DFT results

r2SCAN+rVV10//rev-vdW-DF2 predicts that the reaction Mo(PhEt)2* → Mo(cyclo[C(CHCH3)CHCHCHCHCH])(PhEt)* + H* on Mo(110) precovered with 0.6 PhEt per nm² (1.75 nm² cell, PhEt: ethylbenzene) (remark: the same calculation in rev-vdW-DF2 missed its lab check on clean surfaces' barriers) has a reaction barrier measured from the adsorbed reactant of 0.17 eV and a TS energy shift, covered minus clean surface, gas-referenced of 0.12 eV.
ωB97M(2)//PBE0-D3(BJ) predicts that the gas-phase reaction Y(OAc)3 → Y(OAc)2 + OAc (remark: not checked against measurements; the functionals disagree widely) has a DH_298 (bond dissociation enthalpy) of 596.8 kJ/mol.
scalar-relativistic CCSD(T) predicts that the zinc–osmium neutral-atom pair in isolation (lowest electronic state found, relative to the separated-atom limit) (remark: not checked against measurements) has an interaction energy at a separation of 0.9 Å of 269.6 eV.
PBEsol gives P on In's site in ZnInGaO4 (R3m) (ordered model, charge +2) (remark: its small supercell probably lowers the symmetry) a 6th shortest P–O interatomic distance of 1.82 angstrom and a P–O stretching force constant for the 6th nearest O atom of -0.6 eV/Å².
HSE06 ΔSCF on r2SCAN geometries predicts that O on N's site next to a vacancy of N in wurtzite AlN (P63mc) (charge 0, atom: N with 4 Al at 1.88 to 1.93 Å, 3.0 Å from the defect) (remark: such values missed their lab check) has a N 1s core-level shift relative to the perfect crystal of 0.00 eV.
r2SCAN with semicore states predicts that an O atom (bonded to 1 In, 1 Ga and 2 Zn at 1.84 to 2.24 Å) in amorphous In-Ga-Zn oxide (In:Ga:Zn = 1:1:4) (defect-free, quenched sample 2) (remark: such values missed their lab check; a learned potential made the glass) has a C_Q(¹⁷O) of 3.29 MHz.
PBEsol gives layered hexagonal phase of GaN with an ytterbium cation fraction of 16.7%, constrained to stay flat (no applied stress, one SQS realization with cell contents Ga40Yb8N48) (remark: not checked against measurements) a total energy difference with respect to the wurtzite phase of 330.1 meV per formula unit.
r2SCAN+rVV10//rev-vdW-DF2 gives the reaction Cu(hfac)2* + O* → Cu(CF3C(O)CC(CF3)O)(hfac)* + OH* on Cu(111) (hfac: hexafluoroacetylacetonate) (remark: the same calculation in rev-vdW-DF2 missed its lab check) an activation energy relative to the separately adsorbed reactants of 0.73 eV.
r2SCAN gives a Ga atom (bonded to 4 O; 3.48 Å from the defect) at interstitial H (charge -1; as H on metal; nearest metals Ga at 1.7 Å, In at 2.0 Å, Ga at 3.3 Å, In at 3.3 Å and In at 3.4 Å) in amorphous In-Ga oxide (In:Ga = 1:1) (remark: such values missed their lab check; a learned potential made the glass; usually not the lowest form at this charge) a C_Q (e²qQ/h) of ⁷¹Ga of 20.6 MHz and a quadrupolar asymmetry parameter η_Q of 0.48.
LAK on r2SCAN geometries predicts that GaN (P63mc) with Ge on 6.25% of the N sites (2.7×10²¹ cm⁻³) (periodic array of neutral dopants, at the undoped r2SCAN lattice, no spin-orbit coupling) (remark: not checked against measurements) has a magnetic moment per dopant atom of 0.57 μB, a local magnetic moment of Ge of 0.19 μB and a contribution of Ge's neighbours to the magnetic moment of 0.10 μB.
r2SCAN+rVV10 gives the band of the wag of CH2 bonded to C and S (mixed with the rock of CH3 bonded to C; one mode per cell) at the reacting site after the step OH* + EtSH → SEt* + H2O on hydroxylated (-111) surface of monoclinic HfO2 with 2.3 terminal OH/nm² and 2.3 bridging OH/nm² (1.3 nm² surface cell) (remark: such values missed their lab check in r2SCAN+rVV10; the product may have lower forms) a wave number (harmonic) of 1279 cm⁻¹.
transition-state theory on r2SCAN+rVV10 gives the reaction [C5H7O2]* + Ru(tmm)(CO)3 → [C5H7O2]Ru(tmm)(CO)2* + CO (Ru(tmm)(CO)3 = tricarbonyl(trimethylenemethane)ruthenium) at a full inhibitor layer of acetylacetone (enol) (bound by Hacac + OH* → C5H7O2* + H2O; 2.0 per nm²) on amorphous TiO2 with 4.1 OH/nm² (A = 1.46 nm², P = 10 Pa) (remark: not checked against measurements; one patch of a glass that a learned potential made; with estimated vibrations) a log10 of the desorption rate constant of the gaseous product in s⁻¹ at 250 °C of 10.7 and a log10 of the fraction of impinging molecules that react at 250 °C of -15.8.
ωB97M-V//r2SCAN+rVV10 predicts that InMe3 adsorbed on Ge(100)-(2×1), with one Cl on each dimer atom (intact molecule, surface coverage 0.78 nm^-2) (remark: not checked against measurements; at best metastable, as a reacted form is lower in r2SCAN+rVV10) has an adsorption energy E_ads (negative = exothermic) of -0.43 eV.
PBEsol predicts that the band of the bend of SiH bonded to two Cl and O (the lower in wavenumber of 2 such; one mode per cell) at the reacting site before the step O-SiHCl2* + H2O → O-SiHCl(OH)* + HCl (earlier: SiHCl3 binds at O-H and loses Cl as HCl) on amorphous SiO2 with 4.1 OH/nm² (1.5 nm² surface cell) (remark: not checked against measurements; one small patch, and a learned potential made the glass; rough, from few k-points) has a per-cell infrared absorption intensity summed over x and y in the surface plane of 100 km/mol.
r2SCAN gives an In atom (with a share of the trapped electrons; neighbours O at 2.08, 2.11 and 2.13 Å; nearest metal Zn at 2.63 Å; 3.43 Å from the defect) at interstitial H (charge -1; as a hydroxyl; nearest metals Zn at 2.3 Å, Zn at 2.3 Å, Zn at 2.5 Å, In at 2.7 Å and In at 3.1 Å) in amorphous 4:2:3 indium-gallium-zinc oxide (remark: not checked against measurements; a learned potential made the glass; it may ionize in a larger cell; metals trap two of the electrons, and in HSE06 such forms are almost never as stable as charge +1; without the cell's charged background, about 0.2 eV higher per unit of positive charge; with the core hole its sign may differ) an initial-state contribution to the In 1s binding energy shift from the average over In atoms in the defect-free film of -0.25 eV and an In 1s binding energy shift without final-state effects, relative to the same atom in the absence of the defect of -0.03 eV.
r2SCAN+rVV10 gives a polar Pca2_1 Hf0.5Zr0.5O2(001) slab between the Ta faces of two TaN(111) electrodes shorted together (8 cation planes thick, ordered alloy, rock-salt TaN strained to fit the film, abrupt single-domain model, polarization counted from cubic fluorite, polarized from bottom to top, with one O vacancy in the outermost layer at the top interface, one per 79 Å², neutral cell, planes counted from the interface that the polarization points away from) (remark: not checked against measurements; an electrode reconstructed) a mean Bader charge per cation in cation plane 7 of 2.66 e and a mean Bader charge per cation in cation plane 8 of 2.09 e.
r2SCAN+rVV10//rev-vdW-DF2 gives the reaction TiBr4(g) + 1/2 H2(g) + NH3(g) → TiN(s) + 4 HBr(g) (remark: this method missed its lab check, putting depositions too far uphill) a ZPE-uncorrected reaction energy (electronic energies only) of 2.09 eV, a ΔG_rxn (200 °C, each gas at 1 bar) of 0.92 eV, a ΔG_rxn (300 °C, each gas at 1 bar) of 0.75 eV and a ΔG_rxn (400 °C, each gas at 1 bar) of 0.58 eV.
r2SCAN gives the stacking fault on (1 1 0) with displacement vector 1/4[1 -1 1] in C11b WSi2 an interfacial excess volume per unit area of -0.06 angstrom, a smallest distance between two Si atoms of 2.57 angstrom, a smallest distance between an silicon atom and any tungsten atom of 2.59 angstrom and a smallest distance between two W atoms of 3.18 angstrom.
ωB97M(2)//PBE0-D3(BJ) predicts that the gas-phase reaction P(OH)3 → P(OH)2 + OH (remark: not checked against measurements) has a DH_298 (bond dissociation enthalpy) of 444.5 kJ/mol.
r2SCAN+rVV10 predicts that Zn ad-cluster of 4 atoms on W(110) (no reaction with the surface) (remark: this method missed its lab check) has an energy of the heaped or upright form less the flat-lying form of 1.26 eV.
HSE06 on r2SCAN+rVV10 geometries predicts that an unsupported 6-cation-layer (010) slab cleaved from ferroelectric o-Hf0.5Zr0.5O2 (Pca21) ([001] polar axis, Hf and Zr on alternating atomic planes, NH3 adsorbed on both surfaces at 2 per 27 Å² each) (remark: not checked against measurements; sensitive to the arrangement of H; the k-mesh can miss a band edge) has an ionisation energy (mean of both faces) of 5.25 eV.
rev-vdW-DF2 gives Co on Te's site in free-standing monolayer 2H-MoTe2 (remark: such values missed their lab check) a (+/0) charge transition level above the VBM of -0.05 eV, a (+/0) charge transition level below the CBM of 1.16 eV, a (+1/0) transition level referenced to vacuum of -5.13 eV, a (0/−) charge transition level above the VBM of 1.00 eV, a (0/−) charge transition level below the CBM of 0.11 eV and a (0/-1) transition level referenced to vacuum of -4.08 eV.
ωB97X-D3(BJ) predicts that the post-reaction complex in the gas-phase reaction of CH3CH2OH with Si(OCH3)(OSiH3)3 to give CH3OH and Si(OSiH3)3(OCH2CH3) (singlet; second reactant: a molecular model of a methoxy group; surface modeled: silica) has a Si-O bond distance (bond that forms during the reaction) of 1.64 angstrom and a Mayer bond order for the silicon–oxygen bond established in the course of the reaction of 1.14.
scalar-relativistic PBE0 predicts that an isolated pair of neutral Zn and W atoms (lowest electronic state found, classical scattering by the repulsive part of the potential, by centre-of-mass energy) (remark: not checked against measurements) has a cross section for momentum transfer at an energy of 100 eV of 4.40 Å², a cross section for momentum transfer at an energy of 300 eV of 2.80 Å², a cross section for momentum transfer at an energy of 1000 eV of 1.61 Å² and a cross section for momentum transfer at an energy of 3000 eV of 0.909 Å².